Calculated properties

TiBr$_3$ (titanium(III) bromide), nanosheet by PBEsol => work function φ 4.92 eV
TiTaWMo in Cmm2 by LDA => average volume per atom 15.6 Å³ per atom
Zn$_3$In$_2$Te$_6$ in P3m1, no. 156, Ge$_{\mathrm{In}}$ (4-fold site), substitution level 1/6 by rVV10 => length of lattice vector a 4.381 Å, unit cell dimension c 21.49 Å, average nearest-neighbor distance at the 4-coordinate dopant site 2.868 Å, relative change in volume per atom -0.455 %
ordered Si$_{0.5}$Ge$_{0.5}$ in Pm, no. 6, neutral Vac$_{\mathrm{Si}}$ (site 4 of 4), Ge-rich limit, 32-atom supercell by PW91 (remark: doubtful: it includes the strain energy of another functional's geometry) => E$_f$ 2.70 eV
Mo4SSe4Te3 in P3m1, neutral Se-on-S antisite, 48-atom cell, from the pure elements by PBE+D3(BJ) => E$_f$ 0.38 eV
(001) rock-salt stannous telluride surface in Fm$\bar{3}$m, no. 225, slab thickness = 15.7 Å by r²SCAN (remark: doubtful: the k-points may have missed a band edge, or a crossing of bands) => computed energy band gap 0.47 eV [experimental value: bulk SnTe (NaCl type, Fm-3m): band gap 0.3 eV]
ordered Sb$_2$Se$_{1.5}$Te$_{1.5}$ in Cm, no. 8, nanosheet, 2 monolayers by r²SCAN+D3(BJ) => cleavage energy E$_{cl}$ 0.33 J m⁻²
Ti$_3$B$_2$Si in P6$_3$/mmc, no. 194 by PBE => length of lattice vector a 3.148 Å, unit cell dimension c 18.40 Å
VSeTe in P$\bar{3}$m1, no. 164, nanosheet, 3 monolayers by PBE+D3(BJ) => mean NN distance 2.552 Å, vertical height h between the lowest and highest atoms 16.30 Å, average layer spacing d$_{avg}$ 6.476 Å
MgMnSeTe in Pm, no. 6, Ga$_{\mathrm{Mn}}$, substitution level 1/8 by PBEsol (remark: doubtful: the moment doesn't fit the electron count, so bands are partly filled on this k-mesh) => cell spin magnetic moment 5.168 μ_B, maximum local spin moment 4.162 μ_B
HfZr2VN4 in Cmmm by PBEsol => avg. distance from Zr to its 6 NNs 2.225 Å
Al$_5$In$_3$P$_4$As$_2$Sb$_2$ in Cm, no. 8 by r²SCAN (remark: doubtful: it includes the strain energy of another functional's geometry) => enthalpy of mixing ΔH$_{mix}$ from the Pm end members In$_4$P$_2$AsSb and Al$_4$P$_2$AsSb 13.52 meV per atom
Sn2S3Se in P21/m, sheet, 1 layer by rev-vdW-DF2 => computed minimum direct energy gap 0.983 eV
Sc2PBr3 in P4/mmm by PBE => length of lattice vector a 5.374 Å, unit cell dimension c 5.317 Å
ordered In$_{0.5}$Ga$_{0.5}$Se in P6$_3$mc, no. 186, nanosheet, 4 monolayers by PET-MAD-S 1.6+D3(BJ) (machine-learned potential) => cleavage energy E$_{cl}$ 0.31 J m⁻²
(100) In$_3$P$_2$Sb surface in I$\bar{4}$m2, no. 119, slab thickness = 6.5 Å by LDA => electron affinity 4.85 eV